DFT results

Calculations on the (0001) face of trigonal tellurium (8.0 Å slab) with PBE+D3(BJ) yield a surface energy σ of 0.86 J m-2. Calculations on the (100) face of Ti8CN3 (space group Cmmm, no. 65) (3.5 Å slab) with PET-OMat-S (machine-learned potential) yield a surface energy σ of 2.25 J m-2. Calculations on the (0001) face of InC (space group P6_3/mmc, no. 194) (10.0 Å slab) with DFT (PBEsol) yield a surface energy σ of 0.53 J m-2. Calculations on the (0001) face of CrSi2-type tantalum digermanide (4.5 Å slab) with DFT (PBEsol) yield a surface energy σ of 1.83 J m-2. With DFT (PBE), we obtain for the (11-20) surface of Al2GaNP2 (space group P3m1) (7.3 Å film) (remark: doubtful: it includes the strain energy of another functional's geometry) a surface energy σ of 0.60 J m-2. With DFT (PBEsol), we obtain for the (11-20) face of AlGaO3 (space group R3c, no. 161) (7.3 Å slab) a surface energy σ of 1.79 J m-2. With DFT (LDA), we obtain for the (111) face of Ag (silver) (9.6 Å slab) a surface energy σ of 1.33 J m-2. When Ag (Fm-3m) is measured, the mean surface energy is 1.12 J/m² (at the melting point). With PET-OMAD-S (machine-learned potential), we obtain for the (010) face of LiGaS2 (lithium thiogallate) (space group Pna2_1, no. 33) (7.9 Å slab) a surface energy σ of 0.50 J m-2.